Within HSE06 hybrid DFT, As incorporated on the F sublattice (AsF) in rutile MgF$_{2}$ (remark: this charge state isn't settled) is found to have a distance from the As atom to its nearest neighbour, F (charge +1) of 1.93 Å, a displacement of the As atom from the lattice site (charge +1) of 0.82 Å, a distance from the As atom to its nearest neighbour, Mg (charge 0) of 2.34 Å, a displacement of the As atom from the lattice site (charge 0) of 0.17 Å, a distance from the As atom to its nearest neighbour, Mg (charge -1) of 2.39 Å and a displacement of the As atom from the lattice site (charge -1) of 0.99 Å. Within r2SCAN meta-GGA, As incorporated on the Al sublattice (AsAl) in rhombohedral AlF$_{3}$ is found to have a distance from the As atom to its nearest neighbour, F (charge -2) of 1.85 Å, a displacement of the As atom from the lattice site (charge -2) of 0.95 Å, a distance from the As atom to its nearest neighbour, F (charge -3) of 1.89 Å and a displacement of the As atom from the lattice site (charge -3) of 1.27 Å. Within DD-RSH-CAM, As incorporated on the Ca sublattice (AsCa) in cubic CaF$_{2}$ (remark: this charge state isn't settled) is found to have a distance from the As atom to its nearest neighbour, F (charge +3) of 1.67 Å, a displacement of the As atom from the lattice site (charge +3) of 0.52 Å, a distance from the As atom to its nearest neighbour, F (charge +1) of 1.87 Å, a displacement of the As atom from the lattice site (charge +1) of 0.35 Å, a distance from the As atom to its nearest neighbour, F (charge 0) of 2.07 Å and a displacement of the As atom from the lattice site (charge 0) of 0.01 Å.